Simulation summary

BaCa2I2Br4 (C2) | r2SCAN | formation energy per atom: -2.35 eV atom⁻¹
intermetallic Hf₈Fe₃Ni (P422) | r2SCAN | formation energy per atom: -0.08 eV atom⁻¹
intermetallic WNi₂Al (P4/mmm) | RPA@r2SCAN | formation energy per atom: -0.23 eV atom⁻¹
intermetallic Sc₄InAl (P-6m2) | r2SCAN+SOC | formation energy per atom: -0.44 eV atom⁻¹
Rb2Li3I5 (C2/m) | r2SCAN | formation energy per atom: -1.64 eV atom⁻¹
CdAu2Al (P4/mmm) | HSE06 | formation energy per atom: -0.29 eV atom⁻¹
CaMg3 (Fm-3m) | PBEsol | formation energy per atom: -0.06 eV atom⁻¹
yttrium indium gallium nitride (YInGa₂N₄) (I-4) | PBEsol | formation energy per atom: -0.61 eV atom⁻¹
TiVMoRu (F-43m) | LDA | formation energy per atom: -0.37 eV atom⁻¹
Sr2YScNi4Zn2 (C222) | PBEsol | formation energy per atom: -0.18 eV atom⁻¹
intermetallic Sr₈RuPt₃ (Pm-3m) | PBEsol | formation energy per atom: -0.30 eV atom⁻¹
mercury zinc selenide (HgZnSe₂) (P3m1) | MS2 (remark: doubtful: it includes the strain energy of another functional's geometry) | formation energy per atom: -0.38 eV atom⁻¹
magnesium mercury zinc telluride (MgHg₂ZnTe₄) (P-4m2) | LDA | formation energy per atom: -0.36 eV atom⁻¹
titanium telluride (TiTe₃) (P2₁/m) | HSE06+D3(BJ) | formation energy per atom: -0.61 eV atom⁻¹
Ti2MoNi (P4/mmm) | HSE06 | formation energy per atom: -0.24 eV atom⁻¹
gallium aluminum antimonide (Ga₂AlSb₃) (P31m) | PBEsol | formation energy per atom: -0.11 eV atom⁻¹
SrNbNO₂ (P4mm) | HSE06 | formation energy per atom: -2.42 eV atom⁻¹
Ga₃AlAs₂N₂ (P3m1) | HSE06 (remark: doubtful: it includes the strain energy of another functional's geometry) | formation energy per atom: -0.17 eV atom⁻¹
HgSc₂Se₂Te₂ (C2) | r2SCAN | formation energy per atom: -1.06 eV atom⁻¹
intermetallic CdIn₅ (P4/mmm) | HSE06 | formation energy per atom: 0.01 eV atom⁻¹
magnesium zinc cadmium selenide (Mg₂ZnCd₃Se₆) (P1) | r2SCAN | formation energy per atom: -1.01 eV atom⁻¹
BaCdOTe (P6₃mc) | HSE06 (remark: doubtful: it includes the strain energy of another functional's geometry) | formation energy per atom: -1.67 eV atom⁻¹
Zr₈SeS₃ (Imm2) | PET-MAD-S 1.6 (machine-learned potential) | formation energy per atom: -1.18 eV atom⁻¹
magnesium mercury oxide (Mg₃Hg₂O₅) (C2/m) | HSE06 | formation energy per atom: -1.59 eV atom⁻¹
Y3Sc2InN6 (C2/m) | r2SCAN+D3(BJ)-ATM | formation energy per atom: -1.70 eV atom⁻¹
Sr3Ga3Ge2SbO14 (P321) | PBEsol | formation energy per atom: -2.23 eV atom⁻¹
intermetallic TiPdZnAl (F-43m) | HSE06 | formation energy per atom: -0.57 eV atom⁻¹
hafnium tungsten molybdenum telluride (HfWMo₂Te₈) (C2) | vdW-DF | formation energy per atom: -0.22 eV atom⁻¹
Mg₅CdTe₃Se₃ (Pmm2) | PET-OMat-S (machine-learned potential) | formation energy per atom: -0.88 eV atom⁻¹
Mg₃CdTeS₃ (R3m) | vdW-DF3-opt2 | formation energy per atom: -1.17 eV atom⁻¹
chalcopyrite ZnGeAs2 (I-42d) | LDA | formation energy per atom: -0.13 eV atom⁻¹ [experiment: formation enthalpy -73.2 kJ/mol]
indium gallium aluminum nitride (In₂GaAl₂N₅) (I-4m2) | PET-MAD-S 1.6 (machine-learned potential) | formation energy per atom: -0.77 eV atom⁻¹